At the DFT (r2SCAN) level, Ca8N4S (F-43m) shows an average volume per atom of 22.4 Å^3/atom.